Computed values

CuSi (space group Immm) by r2SCAN → electrical resistivity along the a axis at 300 K 6.8 μΩ-cm, resistivity ρ<sub>b</sub> at T = 300 K 7.0 μΩ-cm, ρ<sub>c</sub>(300 K) 8.8 μΩ-cm
LaMg<sub>2</sub>AuSn (space group I4mm) by PBEsol+SOC → electrical resistivity along the a axis at 300 K 26 μΩ-cm, ρ<sub>c</sub>(300 K) 79 μΩ-cm
C40 HfSn<sub>2</sub> by r2SCAN → electrical resistivity along the a axis at 300 K 19 μΩ-cm, ρ<sub>c</sub>(300 K) 21 μΩ-cm
ThGeSe (space group I4/mmm) by PBEsol+SOC → electrical resistivity along the a axis at 300 K 26 μΩ-cm, ρ<sub>c</sub>(300 K) 120 μΩ-cm
Ho<sub>2</sub>Au<sub>2</sub>In (space group P4/mbm) by r2SCAN → electrical resistivity along the a axis at 300 K 65 μΩ-cm, ρ<sub>c</sub>(300 K) 25 μΩ-cm
B19 MoPt by PBEsol+SOC → electrical resistivity along the a axis at 300 K 20 μΩ-cm, resistivity ρ<sub>b</sub> at T = 300 K 18 μΩ-cm, ρ<sub>c</sub>(300 K) 44 μΩ-cm
CaC2-type LuC<sub>2</sub> by r2SCAN → electrical resistivity along the a axis at 300 K 18 μΩ-cm, ρ<sub>c</sub>(300 K) 9.4 μΩ-cm
Y2B3C2 (space group Cmmm) by r2SCAN → electrical resistivity along the a axis at 300 K 22 μΩ-cm, resistivity ρ<sub>b</sub> at T = 300 K 16 μΩ-cm, ρ<sub>c</sub>(300 K) 31 μΩ-cm
Zr6PtSb2 (space group P-62m) by PBEsol+SOC → electrical resistivity along the a axis at 300 K 110 μΩ-cm, ρ<sub>c</sub>(300 K) 20 μΩ-cm
GdNiIn (space group P-62m) by PBEsol → electrical resistivity along the a axis at 300 K 68 μΩ-cm, ρ<sub>c</sub>(300 K) 32 μΩ-cm
Ti2GeC MAX phase (space group P63/mmc) by r2SCAN → electrical resistivity along the a axis at 300 K 17 μΩ-cm, ρ<sub>c</sub>(300 K) 23 μΩ-cm; vs measured: resistivity 30 μΩ cm (211 MAX phase, 300 K)
YPdGa<sub>2</sub> (space group Cmcm) by r2SCAN → electrical resistivity along the a axis at 300 K 22 μΩ-cm, resistivity ρ<sub>b</sub> at T = 300 K 24 μΩ-cm, ρ<sub>c</sub>(300 K) 23 μΩ-cm
Ni3N (space group P6322) by r2SCAN → electrical resistivity along the a axis at 300 K 43 μΩ-cm, ρ<sub>c</sub>(300 K) 17 μΩ-cm; vs measured: Ni3N (hexagonal, P6322): resistivity 75 μΩ cm
CrB-type NbB by r2SCAN → electrical resistivity along the a axis at 300 K 13 μΩ-cm, resistivity ρ<sub>b</sub> at T = 300 K 8.9 μΩ-cm, ρ<sub>c</sub>(300 K) 8.4 μΩ-cm; vs measured: resistivity 64.5 μΩ cm (CrB type, ceramic, hot-pressed), resistivity 64.5 μΩ cm (rhombic)
Y<sub>2</sub>Zn<sub>17</sub> (space group R-3m) by r2SCAN → electrical resistivity along the a axis at 300 K 17 μΩ-cm, ρ<sub>c</sub>(300 K) 15 μΩ-cm
LaRhIr (space group Imma) by PBEsol+SOC → electrical resistivity along the a axis at 300 K 61 μΩ-cm, resistivity ρ<sub>b</sub> at T = 300 K 68 μΩ-cm, ρ<sub>c</sub>(300 K) 71 μΩ-cm
Y<sub>3</sub>Rh<sub>3</sub>Ga<sub>8</sub> (space group Immm) by r2SCAN → electrical resistivity along the a axis at 300 K 54 μΩ-cm, resistivity ρ<sub>b</sub> at T = 300 K 46 μΩ-cm, ρ<sub>c</sub>(300 K) 120 μΩ-cm
ScPdPt2 (space group P4/mmm) by PBEsol+SOC → electrical resistivity along the a axis at 300 K 19 μΩ-cm, ρ<sub>c</sub>(300 K) 20 μΩ-cm
ScNiCu (space group Cmcm) by r2SCAN → electrical resistivity along the a axis at 300 K 18 μΩ-cm, resistivity ρ<sub>b</sub> at T = 300 K 26 μΩ-cm, ρ<sub>c</sub>(300 K) 20 μΩ-cm
ThAu2 (space group P6/mmm) by r2SCAN → electrical resistivity along the a axis at 300 K 23 μΩ-cm, ρ<sub>c</sub>(300 K) 20 μΩ-cm
NbS (space group P-6m2) by r2SCAN → electrical resistivity along the a axis at 300 K 24 μΩ-cm, ρ<sub>c</sub>(300 K) 13 μΩ-cm
Nb3Se4 (space group P63/m) by r2SCAN → electrical resistivity along the a axis at 300 K 2600 μΩ-cm, ρ<sub>c</sub>(300 K) 140 μΩ-cm
Co8Sn (space group I4/mmm) by PBEsol → electrical resistivity along the a axis at 300 K 5.9 μΩ-cm, ρ<sub>c</sub>(300 K) 6.1 μΩ-cm
CaIrSi<sub>3</sub> (space group I4mm) by PBEsol+SOC → electrical resistivity along the a axis at 300 K 35 μΩ-cm, ρ<sub>c</sub>(300 K) 27 μΩ-cm
Y<sub>2</sub>MgCu<sub>2</sub> (space group P4/mbm) by r2SCAN → electrical resistivity along the a axis at 300 K 45 μΩ-cm, ρ<sub>c</sub>(300 K) 47 μΩ-cm
D022 TaPd<sub>3</sub> (space group I4/mmm) by PBEsol+SOC → electrical resistivity along the a axis at 300 K 9.2 μΩ-cm, ρ<sub>c</sub>(300 K) 12 μΩ-cm
CoGe<sub>2</sub> (space group Cmce) by r2SCAN → electrical resistivity along the a axis at 300 K 95 μΩ-cm, resistivity ρ<sub>b</sub> at T = 300 K 13 μΩ-cm, ρ<sub>c</sub>(300 K) 13 μΩ-cm; vs measured: CoGe2 (phase not stated): resistivity 35 μΩ cm
DyNiGe (space group Pnma) by r2SCAN → electrical resistivity along the a axis at 300 K 57 μΩ-cm, resistivity ρ<sub>b</sub> at T = 300 K 31 μΩ-cm, ρ<sub>c</sub>(300 K) 50 μΩ-cm
PrRhIn (space group P-62m) by r2SCAN → electrical resistivity along the a axis at 300 K 92 μΩ-cm, ρ<sub>c</sub>(300 K) 49 μΩ-cm
Hf<sub>2</sub>V<sub>3</sub>Ni (space group R-3m) by r2SCAN → electrical resistivity along the a axis at 300 K 56 μΩ-cm, ρ<sub>c</sub>(300 K) 89 μΩ-cm
Ta<sub>2</sub>AlC MAX phase (space group P6<sub>3</sub>/mmc) by PBEsol+SOC → electrical resistivity along the a axis at 300 K 11 μΩ-cm, ρ<sub>c</sub>(300 K) 72 μΩ-cm; vs measured: resistivity 25.6 μΩ cm (ceramic)
Zr4GaN2 (space group Cmcm) by r2SCAN → electrical resistivity along the a axis at 300 K 20 μΩ-cm, resistivity ρ<sub>b</sub> at T = 300 K 68 μΩ-cm, ρ<sub>c</sub>(300 K) 66 μΩ-cm